Compound, Symmetry, System, Theory, Remark, Result
cubic LiZrPdAl, "F-43m, #216", "sodium-on-lithium substitution (Na_Li), 1 in 8", PET-OMAD-S (machine-learned potential), -, ΔE_sub 1.57 eV
wurtzite magnesium telluride, "P6_3mc, #186", "vanadium-on-magnesium substitution, 1 in 18", EV93, -, cell spin magnetic moment 3.005 μ_B; maximum spin magnetic moment on a single atom 2.595 μ_B
MgZrIrIn, F-43m, -, optB86b-vdW, -, "theoretical direct gap Eg,dir 1.254 eV"
orthorhombic Ag5Pd3Al, "Imm2, #44", -, DFT (LDA), -, DOS within ~0.4 eV of EF 0.303 states/eV per atom
orthorhombic AcBr2I(100) surface, "Cmcm, #63", 9.6 Å film, DFT (r2SCAN), -, surface energy γ 0.32 J/m²
orthorhombic HfZrCu6, "Pmm2, #25", "iron-on-copper substitution (Fe_Cu) (site 3 of 4), 1 in 24", DFT (PBEsol), -, ΔE_sub 0.48 eV
orthorhombic YScIr(001) surface, "Pnma, #62", 8.6 Å film, DFT (PBEsol), -, DOS within ~0.2 eV of EF 0.880 states/eV per atom
orthorhombic InGaSSe, "Pmn2_1, #31", "neutral gallium monovacancy (V_Ga), 32-atom cell, from the pure elements", SOGGA11, doubtful: it includes the strain energy of another functional's geometry, ΔEf 3.18 eV